Q: What does DFT-r2SCAN give for the Ti-Nb-Al compound Ti₂Nb₃Al₄ (C2/m)?
A: The ρλ along the worst axis is 27.4 ×10⁻¹⁶ Ω m².